Computed values

compound; symmetry; system; method; remark; surface energy [J/m2]
GaAl2P3(11-20) slab; P3m1; d_slab = 3.9 Å; MS2; doubtful: it includes the strain energy of another functional's geometry; 0.8